Calculated properties

first intermediate (IM1) of the aqueous TiF3-OTi(OH)3 + HCl reaction (Ti–O cleavage, TiO2 cluster model), 3 further explicit waters, etchant at 1 mol/L, its parts already together, a path on which the metal first binds the new group; at this point: with the bond whole and a new group other than water on the metal by ωB97M-V/SMD//B3LYP-D4 => Ti-Cl Wiberg bond order (new bond) 0.49